monoclinic Al$_2$Ge$_3$N$_4$ [P2$_1$, #4] | PET-MAD, harmonic, on a structure that the potential relaxed and DFT didn't | lowest zone-center optical phonon frequency (MLIP, imaginary shown as negative) 42 cm^-1 | ML-potential frequency of the top Gamma-point phonon excluding the LO shift 845 cm^-1 | lowest cell-doubling zone-boundary phonon frequency (MLIP, imaginary modes shown as negative) 22 cm^-1 | largest imaginary phonon frequency from a machine-learning potential (given as negative, 0 if none) 0 cm^-1 | highest phonon wavenumber calculated with a machine-learning force field 851 cm^-1 | first moment of the normalised phonon DOS from a machine-learned potential 432 cm^-1
hexagonal CuAg$_2$P [P6$_3$cm, #185] | r2SCAN+rVV10 | enthalpy of formation 0.11 eV per atom
rhombohedral Pt$_2$O$_3$ (platinum sesquioxide) [R-3m, #166] | r2SCAN | total magnetic moment per atom 0.00 Bohr magnetons per atom
tetragonal ThFeC [P4$_2$/mmc, #131], double counting: fixed, bands: pbesol, kelvin: 600 | PBEsol+DMFT at 600 K with a fixed double counting, paramagnetic | paramagnetic DMFT band gap 0.0 eV | DMFT quasiparticle mass enhancement m*/m$_b$ 2.10 | Sommerfeld parameter γ per f.u. in dynamical mean-field theory (DMFT) 14.4 mJ/(mol K²) | largest long-lived local moment along one axis in paramagnetic DMFT 0.80 Bohr magnetons | largest equal-time local moment ⟨m_z²⟩^(1/2) from dynamical mean-field theory (DMFT) 1.92 Bohr magnetons
triclinic CuRuO$_3$ [P-1, #2] | r2SCAN | largest site-resolved magnetic moment 0.82 Bohr magnetons | volume magnetization μ$_{0M}$ 0.02 T | magnitude of the spin polarisation P at the Fermi energy 12 %
tetragonal CrRu$_4$Ga$_2$Al [I4mm, #107], double counting: fixed, kelvin: 600 | PBEsol+DMFT at 600 K with a fixed double counting, paramagnetic | paramagnetic DMFT band gap 0.0 eV | DMFT quasiparticle mass enhancement m*/m$_b$ 1.90 | Sommerfeld parameter γ per f.u. in dynamical mean-field theory (DMFT) 47.5 mJ/(mol K²) | DMFT persistent local moment 1.80 Bohr magnetons | DMFT instantaneous local magnetic moment 2.57 Bohr magnetons
NaCa6Ni3O12 [C2] | r2SCAN+U | density 4.19 g/cc | energy relative to competing phases 22 meV/atom
hexagonal Th$_3$Mn$_3$Fe$_8$B$_4$ [P6/mmm, #191] | r2SCAN | enthalpy of formation -0.17 eV per atom